Task: estimate the Boltzmann equation in r2SCAN+rVV10 result for Hg3In4S (space group R-3m) (temperature: 300, grain: 20).
Answer: average phonon linewidth-to-frequency ratio at 300 K from the Boltzmann transport equation with r2SCAN 13.90 %